First-principles data

Within HSE06 hybrid DFT, an O atom (bonded to 1 H at 0.97 Å and 1 Sn at 1.96 Å with an angle of 109°; bonded to the added H and Sn; 1.1 Å into the amorphous InGaZnO4 from the interface) at Sn on Ga's site with added H (charge +2; 1.1 Å into the amorphous InGaZnO4 from the interface) in a stack of a-Al2O3-coated a-InGaZnO4 (remark: one small model of the interface; includes a wider rearrangement of the stack) is found to have an IAO partial charge on O in the ground state of -0.81 e.
The band of the antisymmetric C-H stretch of CH3 bonded to N (the 2nd highest in wavenumber of 3 such; 12 modes per cell) at the reacting site after the step Hf(NMe2)4 → Hf(NMe2)3* + NMe2* on GaN(10-10) (bare) (1.0 nm² cell) was studied in r²SCAN+rVV10 (remark: the product may have lower forms), where its d_avg of the bonds involved in the stretching mode equals 1.098 Å and its Cartesian interatomic force constant along the bond equals 28.4 eV/Å².
An H atom (neighbours Zn at 1.78 Å (which has 3 O), In at 1.86 Å (4 O); nearest O at 2.70 and 2.70 Å) at an O vacancy holding one H (charge 0; as H on metal; the missing O was bonded to 1 In, 1 Ga and 1 Zn; nearest metals Ga at 2.1 Å, Zn at 2.2 Å, In at 2.2 Å, Zn at 3.3 Å and Zn at 3.5 Å) in amorphous In-Ga-Zn-O (In:Ga:Zn = 1:3:6) was studied in LAK on r²SCAN geometries (remark: a learned potential made the glass; it may ionize in a larger cell; this form is never the stable one in HSE06), where its site-projected s spin magnetisation (PAW sphere) equals 0.008 electrons.
A free-standing 1.94 nm thick (001) film of zirconium trialuminide (Al3Zr) (space group I4/mmm, no. 139) (D023 structure, 13 atomic layers, both faces Al-terminated and cut 2.14 Å above the next Al/Zr layer, 300 K, current along [010]) was studied in PBEsol + non-self-consistent spin-orbit coupling on rescaled r²SCAN geometries (remark: not checked against measurements), where its ballistic conductance per unit width equals 12.4 G₀/nm, its G_ballistic/A equals 0.498 ×10¹⁵ S/m², its conductance per unit cross section relative to bulk in the ballistic limit equals 1.13 and its (σ/τ)/(σ/τ)_bulk at equal constant τ equals 1.01.
Within ωB97M-V/SMD//B3LYP-D4, Si-Ge bond breaking by HF2⁻(aq) in SiGe modeled as a SiF3-Ge(SiH3)3 cluster (3 further explicit waters, etchant at 1 mol/L, associative path) (remark: this method missed its lab check; the vibrations don't confirm a saddle) is found to have a free energy of the Si–F bond-forming transition state TS1 relative to the isolated reactants at 25 °C of 19.6 kJ mol⁻¹.
Within DFT (PBEsol), interstitial Zr in Si2N2O (space group Cmc21) (in the lowest form on its migration path) (remark: not checked against measurements) is found to have a relaxation volume (charge state +2, electron reservoir at the VBM) of -2.0 Å³ and a relaxation volume in charge state +2 with the Fermi level at the conduction band minimum of 18.7 Å³.
A surface Ni atom (bonded to 4 Si, and to I of the adsorbate; 0.1 Å above the adsorbate-free surface's top heavy atom; one of 2 alike) beside intact adsorbed SiI4 on bare NiSi(010), in the setting Pnma, whose b is the shortest axis (coverage 0.89 per nm²) was studied in r²SCAN+rVV10 (remark: the thin slab distorts; the surface is metastable, as it has a lower form; partly dissociated, with a bond stretched by over 18%; at best metastable, as a reacted form is lower), where its d_min(Ni–Si) equals 2.22 Å, its largest bonded Ni–Si distance equals 2.35 Å and its Ni(surface)-I(adsorbate) bond distance equals 2.60 Å.
the reaction Ru(Me-amd)2(CO)2* → Ru(CH3NC(CH3)NCH2)(Me-amd)(CO)2* + H* on Ru(0001) precovered with 15.7 Zn per nm² (1.59 nm² cell, Me-amd: N,N'-dimethylacetamidinate) was studied in harmonic transition-state theory on rev-vdW-DF2 (remark: this method missed its lab check on clean surfaces' barriers; may be too fast, as any rise to the separated fragments isn't counted), where its log10 of the forward rate constant in s⁻¹ at 200 °C equals 0.2, its log10 of the forward rate constant in s⁻¹ at 300 °C equals 2.3, its log10 of the forward rate constant in s⁻¹ at 400 °C equals 3.8 and its reactive sticking coefficient at 300 °C (log10) equals -11.8.
a Ga DB backed by three N atoms near the interface of SiO2 with the polar faces of Al0.25Ga0.75N (0.6 Å into the Al0.25Ga0.75N from interface 1, the metal face, (0001), of Al0.25Ga0.75N against SiO2, total charge 0, reaction: among the atoms of Ga-H + H2O, a step that breaks Ga-H and O-H and forms Ga-O and H-H) was studied in r²SCAN + transition-state theory with a kT/h prefactor (remark: one path at one site in one model; a more direct path may be much lower; not checked against measurements), where its log10(kf/s⁻¹) with zero-point energy correction at 125 °C equals 0.6 and its log10(kf/s⁻¹) with zero-point energy correction at 400 °C equals 5.8.
Within r²SCAN+rVV10, monolayer ZrSe2 on a polar monolayer of α-In2Se3-type Al2Se3 (1×1 on 1×1 cells, the polar layer strained to fit, the polar layer's dipole away from ZrSe2, which lies on its sixfold side) (remark: not checked against measurements) is found to have a calculated band gap Eg of 0.82 eV.
diffusion of the pair of substitutional Co and a vacancy on Cu sites along the (112)[1-10] symmetric tilt grain boundary in θ-CuAl2 was studied in RPBE (remark: not checked against measurements; a path might leave an antisite behind; a lower path may exist), where its migration energy along [1-10] equals 2.41 eV, its migration energy along [11-1] equals 2.41 eV, its excess migration barrier over bulk for the easiest direction equals 0.54 eV and its migration barrier in the easiest direction minus the bulk's, plus the segregation energy equals -0.52 eV.
Within r²SCAN+rVV10 on rescaled r²SCAN geometries, S trapped at a vacancy of Si in titanium disilicide (TiSi2) (space group Cmcm, no. 63) (the lowest of the inequivalent Si sites, S next to 8 Si and 4 Ti, including the vacancy's formation, S taken from S2 gas, removed Si referred to the pure element) (remark: not checked against measurements) is found to have a heat of solution without zero-point correction of 0.13 eV and an energy of dissolution (r2SCAN ZPVE included) of 0.15 eV.
the aqueous conversion of [Cr(C2HO4)(H2O)4]²⁺ (octahedral, quartet, ligand bound by 2 carboxyl O, protonated at carboxyl O) to [Cr(C2HO4)(H2O)5]²⁺ (octahedral, quartet, ligand bound by 1 carboxyl O, protonated at carboxyl O) (balanced by liquid water; ligand, in any protonation state: oxalate) was studied in PBE0-D3(BJ)/SMD//B3LYP-D4 with no outer waters (remark: not checked against measurements), where its standard free energy change ΔG° at 25 °C equals -3.1 kJ mol⁻¹.
Within r²SCAN on HSE06 geometries, the zinc–zinc complex (Zn_Al–Zn_Al) in alpha-alumina (charge -1, spin 1/2, about C1 symmetry, nucleus: Zn with 6 O at 1.92 to 2.16 Å, part of the defect, 2.08 Å from the atom with the most spin) (remark: HSE06, which gave the structure, may spread the hole too far; the isotropic part lacks core polarization) is found to have a ⁶⁷Zn isotropic hyperfine interaction A_iso of -31.0 MHz and an axial component (A∥ − A_iso)/2 of the ⁶⁷Zn hyperfine tensor of 11.2 MHz.
The bismuth–sulfur complex (Bi_Ge–S_Ge) in germanium (Ge) (at the measured lattice, charge -1, atom: Ge with 1 S at 2.27 Å and 3 Ge at 2.42 to 2.49 Å, 2.3 Å from the defect) was studied in r2SCAN meta-GGA, where its ground-state partial charge on germanium from Bader analysis equals 0.27 e and its Δq_Bader(Ge) relative to the pristine bulk equals 0.27 e.
Within HSE06 hybrid DFT, Ti on Hf's site next to a vacancy of O in HfO2 (space group Pca21) (charge +1, spin 1/2, on the O site with 4 Hf at a mean 2.18 Å, about C1 symmetry, nucleus: Ti with 6 O at 1.91 to 2.30 Å, part of the defect and with the most spin) (remark: transition-metal guests' couplings missed their lab check; much of the isotropic part may be the PAW potential's error; the electron may be partly the host's own; the orbital term is left out, and may be large) is found to have a smallest-magnitude principal value of the ⁴⁷Ti hyperfine tensor of 2.52 MHz, a principal value of A(⁴⁷Ti) with the second-largest magnitude of 23.1 MHz, a ⁴⁷Ti principal hyperfine coupling constant (largest in magnitude) of 56.0 MHz and a core-polarization (CP) term of the ⁴⁷Ti contact hyperfine interaction of 55.6 MHz.
Within r²SCAN+rVV10, CoCp2 adsorbed on bare β-Si3N4(0001) (coverage 0.67 per nm², intact) (remark: partly dissociated, with a bond stretched by over 18%; the surface is metastable, as it has a lower form) is found to have an adsorption-induced deformation energy of the surface of 2.40 eV, an E_def(adsorbate) of 6.15 eV, an interaction energy of adsorbate and substrate frozen in their adsorbed geometries of -12.75 eV and a non-local dispersion part of the adsorption energy of -0.75 eV.
Within r2SCAN meta-GGA, the beryllium–oxygen complex (Be_In–O_P) in indium phosphide (InP) (charge +2, Cs symmetry, local vibrational mode: the 7th highest of 8 found about its light atoms, in a phonon gap) (remark: its lab check passed, but had no case like this) is found to have a harmonic vibrational frequency of 254 cm⁻¹ and a harmonic vibrational frequency with ¹⁸O substituted for ¹⁶O at the defect O atom of 253 cm⁻¹.
An O atom (bonded to 3 Ga; 3.19 Å from the defect) at an O vacancy holding two H (charge 0; as two H on metals; the missing O was bonded to 3 Ga and 1 Zn; nearest metals Ga at 1.7 Å, Ga at 2.0 Å, Ga at 2.4 Å, Zn at 2.7 Å and Ga at 3.5 Å) in amorphous In-Ga-Zn-O (In:Ga:Zn = 1:4:1) was studied in LAK on r²SCAN geometries (remark: such values missed their lab check; a learned potential made the glass), where its C_Q (e²qQ/h) of ¹⁷O equals 5.56 MHz.
a single Re adatom on α-cristobalite SiO2(101) with 2.4 OSiMe3 and 2.4 OH per nm² (unreacted with the surface) was studied in rev-vdW-DF2 (remark: the same calculation in r2SCAN+rVV10 missed its lab check; an atom lies within the surface; rests on an intact structure that is metastable against reacting with the surface), where its adatom adsorption energy vs. free atom, sign chosen so that positive means bound equals 0.27 eV.
Within r²SCAN (VASP), In on Ag's site at the coherent twin boundary on (111) in silver (Ag) (space group Fm-3m, no. 225) is found to have a relaxation volume Ω_rel in the bulk-like region distant from the fault of -0.8 Å³.
Within rev-vdW-DF2, the reaction Mo(C6H6)2(g) + 2 SiH3N(CH3)2(g) → MoSi2(s) + C6H6(g) + 2 CH3NCH2(g) + 3 C2H2(g) + 4 H2(g) (remark: this method missed its lab check, putting depositions too far uphill) is found to have an electronic reaction energy ΔEr of 6.84 eV, a ΔrG at 200 °C, pi = 1 bar for every gas of 1.36 eV, a ΔrG at 300 °C, pi = 1 bar for every gas of 0.38 eV and a ΔrG at 400 °C, pi = 1 bar for every gas of -0.62 eV.
An ordered monolayer of the sulfonic acid C18H38O3S (R-SO3H → RSO3* + H*, R = octadecyl, H* on a surface anion) on bare AlN(10-10) was studied in optB88-vdW on rev-vdW-DF2 geometries (remark: this kind of calculation missed its lab check), where its grafting density giving the lowest per-molecule energy (of 2.59, 3.24 and 4.32) equals 3.24 molecules/nm².
Interstitial platinum (Pt_i) in Ta5N6 (space group P63/mcm, no. 193) was studied in r2SCAN meta-GGA (remark: not checked against measurements; the ideal crystal is unstable in this method), where its heat of solution of Pt from bulk platinum equals 5.34 eV.